Calculated properties

- monoclinic zirconium oxide in P21/c, No. 14, As atom occupying a Zr lattice site (As_Zr), overall spin moment 0 μB when the defect charge is +1, 1 μB when it is 0: DD-r2SCAN (remark: one charge is never the lowest (negative U); the host also self-traps holes; such values missed their lab check) vertical emission energy for radiative hole capture at charge state 0 1.04 eV, vertical optical ionization energy, hole to the valence band, initial charge state +1 5.41 eV
- elemental silicon, Au-Se pair (Au_Si–Se_Si), overall spin moment 2 μB when the defect charge is +1, 1 μB when it is 0: DD-r2SCAN (remark: the spin is unsure; such values missed their lab check) E_em for electron capture at q = +1 (vertical, if radiative) 0.49 eV, vertical optical ionization energy, electron to the conduction band, initial charge state 0 0.80 eV, vertical emission energy for radiative hole capture at charge state 0 0.35 eV, vertical optical ionization energy, hole to the valence band, initial charge state +1 0.66 eV
- ordered Hf0.5Zr0.5O2 in Pc, No. 7, Ag atom occupying a Hf lattice site (Ag_Hf), overall spin moment 0 μB when the defect charge is -1, 1 μB when it is -2: DD-r2SCAN (remark: such values missed their lab check) E_em for electron capture at q = -1 (vertical, if radiative) 3.14 eV, vertical optical ionization energy, electron to the conduction band, initial charge state -2 5.33 eV
- beta-trisilicon tetranitride, O-vacancy pair (O_N–V_N), N sites: CN = 3 to Si, d_avg = 1.73 Å, and CN = 3 to Si, d_avg = 1.74 Å, M = 0 μB (q = 0), 1 μB (q = -1), metastable at q = 0: HSE06 (remark: such energies were too low in their lab check) E_em for electron capture at q = 0 (vertical, if radiative) 1.19 eV, vertical optical ionization energy, electron to the conduction band, initial charge state -1 3.44 eV, vertical emission energy for radiative hole capture at charge state -1 2.33 eV, vertical optical ionization energy, hole to the valence band, initial charge state 0 4.57 eV
- rutile titanium(IV) oxide in P42/mnm, No. 136, Co atom occupying a Ti lattice site (Co_Ti), overall spin moment 4 μB when the defect charge is -1, 3 μB when it is -2: HISS (remark: the spin is unsure; depends on the cell's size; the host also self-traps holes; such values missed their lab check) vertical emission energy for radiative hole capture at charge state -2 0.66 eV, vertical optical ionization energy, hole to the valence band, initial charge state -1 2.49 eV
- monoclinic gallia, Rh atom occupying a Ga lattice site (Rh_Ga), Ga site in a shell of 6 O, mean radius 2.00 Å, charge states +1 and 0 with net moments of 1 μB and 0 μB respectively: HSE06 (remark: such energies were too low in their lab check) E_em for electron capture at q = +1 (vertical, if radiative) 1.92 eV, vertical optical ionization energy, electron to the conduction band, initial charge state 0 3.44 eV
- monoclinic HfO2 in P21/c, Ti on Hf's site next to interstitial N, net spin 1 μB at charge +2 and 0 μB at charge +1: r2SCAN (remark: a lower electronic state was found; such energies were too low in their lab check) E_em for electron capture at q = +2 (vertical, if radiative) 1.39 eV
- 4H-carborundum in P63mc, No. 186, Zn atom occupying a Si lattice site (Zn_Si), at the h site of Si, total magnetic moment 3 μ_B for q = +1 and 2 μ_B for q = 0: HSE06 (remark: the spin is unsure; such energies were too low in their lab check) E_em for electron capture at q = +1 (vertical, if radiative) 2.60 eV, vertical optical ionization energy, hole to the valence band, initial charge state +1 0.54 eV
- zinc-blende GaP in F-43m, Zr on Ga's site, net spin 0 μB at charge +1 and 1 μB at charge 0: HISS (remark: such values missed their lab check) E_em for electron capture at q = +1 (vertical, if radiative) 0.99 eV, vertical optical ionization energy, electron to the conduction band, initial charge state 0 1.23 eV, vertical emission energy for radiative hole capture at charge state 0 1.31 eV, vertical optical ionization energy, hole to the valence band, initial charge state +1 1.55 eV
- α-quartz silicon(IV) oxide in P3221, No. 154, F-S pair (F_O–S_O), total spin moment of 1 μB in the 0 charge state and 0 μB in the -1 charge state, with a metastable structure in the -1 charge state: DD-r2SCAN (remark: one charge is never the lowest (negative U); such values missed their lab check) E_em for electron capture at q = 0 (vertical, if radiative) 1.20 eV, vertical optical ionization energy, electron to the conduction band, initial charge state -1 5.68 eV, vertical emission energy for radiative hole capture at charge state -1 4.90 eV, vertical optical ionization energy, hole to the valence band, initial charge state 0 9.38 eV
- wurtzite beryllium monoxide, Be-site vacancy (V_Be), overall spin moment 1 μB when the defect charge is -1, 0 μB when it is -2: DD-r2SCAN (remark: such values missed their lab check) E_em for electron capture at q = -1 (vertical, if radiative) 6.59 eV, vertical optical ionization energy, electron to the conduction band, initial charge state -2 9.53 eV, vertical emission energy for radiative hole capture at charge state -2 2.19 eV, vertical optical ionization energy, hole to the valence band, initial charge state -1 5.13 eV
- wurtzite GaN in P63mc, As on N's site next to As on N's site, net spin 0 μB at charge +2 and 1 μB at charge +1: DD-r2SCAN (remark: such values missed their lab check) E_em for electron capture at q = +2 (vertical, if radiative) 1.42 eV, vertical optical ionization energy, electron to the conduction band, initial charge state +1 3.28 eV, vertical emission energy for radiative hole capture at charge state +1 0.41 eV, vertical optical ionization energy, hole to the valence band, initial charge state +2 2.27 eV